formula & space group & system & functional & remark & result \\
\hline
cubic NiP2 & Pa-3 & (001) surface, 10.8 Å film & MACE-MPA-0 (machine-learned potential) & - & surface energy 0.9 J/m² \\
Co$_{2}$NiGe$_{2}$ & No. 156 & - & PET-OMat-S (machine-learned potential) & - & incompressibility 166 GPa \\
LiAg3Pd2H4 & Amm2 & (010) surface, 6.9 Å film & SevenNet-l3i5 (machine-learned potential) & - & surface energy 0.6 J/m² \\
CsAlS2 & C2/c & - & PBEsol & - & computed E$_{g}$ 3.5 eV \\
W$_{2}$NbCN$_{2}$ & No. 5 & - & PBEsol & - & N(E) within ~0.2 eV of E$_{F}$ 0.299 states/eV per atom \\
SnSb2Te4 & R-3m & - & PBEsol & doubtful: the gap is so narrow that the bands may be crossed or inverted & computed E$_{g}$ 0.0 eV \\
VO2 & Pnma & (010) surface, 5.8 Å film & PBE & - & largest atomic spin magnetic moment 1.044 Bohr magnetons \\
zinc-blende CuBr & - & - & vdW-DF-cx & - & frequency of the highest optical mode at Γ in the computed cell 177.6 cm-1 \\
Fe5Ni2 & C2/m & (100) surface, 12.2 Å film & PBEsol & - & N(E) within ~0.2 eV of E$_{F}$ 1.085 states/eV per atom; spin polarisation in the vicinity of the Fermi level -37.94 %; largest atomic spin magnetic moment 2.626 Bohr magnetons \\
alpha-cristobalite-like CO2 & P41212 & (100) surface, 8.0 Å film & r2SCAN & - & computed E$_{g}$ 5.6 eV \\
Sb2SSeTe & P-1 & Br substituting for S, 1 in 6 & PW91 & doubtful: it includes the strain energy of another functional's geometry & substitution energy E$_{sub}$ -0.1 eV \\
GeSi2 & C2/m & - & MACE-MPA-0 (machine-learned potential) & - & atomic volume 21 Å^3/atom \\